DFT results

Formula & Symmetry & Case & Functional & Remark & Surface energy [J m-2] \\
\hline
In2GaAlAs4 & No. 8 & (010) slab, thickness t = 4.2 Å & PBE & doubtful: it includes the strain energy of another functional's geometry & 0.44 \\